compound, symmetry, system, functional, remark, result, experiment
trigonal GaSCl, "P3m1, no. 156", -, rev-vdW-DF2, -, cell volume per atom 23.5 Å³ per atom, -
monoclinic IrTi7, "P2/m, no. 10", -, DFT (r2SCAN), -, heat of formation -0.24 eV atom⁻¹, -
monoclinic SrTa2V2O11, "Cm, no. 8", -, hybrid DFT (HSE06), -, calculated minimum vertical band gap 4.200 eV, -
trigonal In3Al3As5Sb, "P3m1, no. 156", at the lattice parameters of In3Al3P5Sb, hybrid DFT (HSE06), -, calculated minimum vertical band gap 0.552 eV, -
trigonal Pb3In2Zn2P4, "P-3m1, no. 164", -, DFT-PBEsol, -, cell volume per atom 22.4 Å³ per atom, -
tetragonal Pd2AuIn, "P4/mmm, no. 123", -, DFT (r2SCAN), -, heat of formation -0.48 eV atom⁻¹, -
hexagonal La12PdAuIn4, "P-62m, no. 189", -, PET-OMat-S (machine-learned potential), -, cell volume per atom 32.3 Å³ per atom, -
trigonal ordered Sn0.75Si0.75Ge0.5C, "P3m1, no. 156", at 4 gigapascals, hybrid DFT (HSE06), -, calculated energy gap 0.00 eV, -
MnNiGe, P63/mmc, spins up-up-down-down, WC, -, highest spin moment of any atom 2.893 Bohr magnetons; energy relative to the solution from a ferromagnetic initial guess 6.866 meV per Mn atom, -
tetragonal TaZrInAl, "P4mm, no. 99", -, DFT (r2SCAN), -, density 8.983 g/cm3; mean NN distance 2.899 Å; unit-cell parameter a 2.992 Å; unit cell dimension c 8.549 Å; mean distance between the tantalum site and the 12 closest atoms 2.968 Å, -
monoclinic MoO2, "C2/m, no. 12", -, DFT-PBEsol, -, heat of formation -1.77 eV atom⁻¹, MoO2 (P21/c): formation enthalpy = -2.035 eV/atom (298 K)
cubic Cs2NaYbCl6, "Fm-3m, no. 225", ε_biax = -1.2% in the (001) plane, hybrid DFT (HSE06), doubtful, harmonic average of the effective mass of holes over crystal directions 1.751 m0, -
orthorhombic IrRh3Al12, "Imm2, no. 44", -, BLYP, -, calculated energy gap 0.00 eV, -
tetragonal LaPt2SbAs, "P4/nmm, no. 129", -, PET-OMat-S (machine-learned potential), without LO-TO splitting, highest-frequency Γ mode without LO–TO splitting 204 1/cm, -
tetragonal NbW8, "I4/mmm, no. 139", -, DFT-PBEsol, -, cell volume per atom 15.9 Å³ per atom, -
orthorhombic BaGa2O4, "Pnma, no. 62", -, SevenNet-0 (machine-learned potential), -, heat of formation -2.02 eV atom⁻¹, -
orthorhombic ZrTe5, "Cmcm, no. 63", uniaxial strain ∥ [001]: -1.5%, PET-MAD-S 1.6+D3(BJ) (machine-learned potential), -, total energy per atom referenced to zero strain 1.190 meV/atom; uniaxial stress (tension positive) -0.780 GPa, -
monoclinic BaMg2Si2O7, "C2/c, no. 15", ε_biax = +1.5% in the (001) plane, PET-MAD-S 1.6 (machine-learned potential), without LO-TO splitting, highest-frequency Γ mode without LO–TO splitting 1020 1/cm, -
trigonal CrRu2MoN4, "P-3m1, no. 164", -, SevenNet-0 (machine-learned potential), without LO-TO splitting, highest-frequency Γ mode without LO–TO splitting 584 1/cm, -
Zr2TiZn3, P4/mmm, -, DFT (r2SCAN), -, calculated energy gap 0.00 eV, -
tetragonal ordered Zn0.2Hg0.8Se0.4Te0.6, "I-4m2, no. 119", -, DFT (r2SCAN), -, cell volume per atom 31.7 Å³ per atom, -
tetragonal Na2H4InO4Cl, "P4/nmm, no. 129", -, DFT (LDA), doubtful, harmonic average of the effective mass of holes over crystal directions 5.609 m0, -
hexagonal Fe2BC, "P-6m2, no. 187", at the lattice parameters of Ru2BC, DFT (r2SCAN), -, electronic density of states near the Fermi level (within about 0.4 eV) 0.584 states/eV per atom; spin polarization ratio near the Fermi energy -39.54 %; highest spin moment of any atom 2.442 Bohr magnetons, -
monoclinic TaO2, "P2_1/c, no. 14", -, WC, doubtful: it includes the strain energy of another functional's geometry, heat of formation -2.66 eV atom⁻¹, -
monoclinic Cu2CdSiS3Se, "Cm, no. 8", -, DFT (r2SCAN), -, heat of formation -0.60 eV atom⁻¹, -
A15 Nb3Ge, -, -, AM05, -, electronic density of states near the Fermi level (within about 0.2 eV) 1.436 states/eV per atom, -
rhombohedral Ti2Nb2C3, "R-3m, no. 166", -, DFT-PBEsol, -, electronic density of states near the Fermi level (within about 0.2 eV) 0.611 states/eV per atom; Hill-averaged shear modulus GH 96.09 GPa; Young's modulus (Voigt–Reuss–Hill average) 250.6 GPa; c11 436.7 GPa; c12 109.7 GPa; c13 124.9 GPa, -
tetragonal CdIn2GeAs4, "I-42m, no. 121", -, hybrid DFT (HSE06), -, calculated energy gap 0.40 eV, -
tetragonal Rb5RhSO2, "P4/mmm, no. 123", -, SevenNet-l3i5+D3(BJ) (machine-learned potential), -, compression modulus 25 GPa, -
rhombohedral KNbO3, R3m, -, hybrid DFT (HSE06), -, unit-cell parameter a 5.671 Å; unit cell dimension c 6.983 Å; density 4.611 g/cm3; mean NN distance 2.049 Å; shortest K–neighbor distance in the first coordination shell 2.753 Å; longest K bond length in the first coordination shell 2.941 Å, KNbO3 (Amm2): density = 4.64 g/cm³ (298 K)
TiMoNiGa5, Pmm2, -, WC, -, electronic density of states near the Fermi level (within about 0.2 eV) 0.642 states/eV per atom, -
orthorhombic MoTlO4, "Cmmm, no. 65", -, BEEF-vdW, -, magnetization M 0.15 Bohr magnetons per atom, -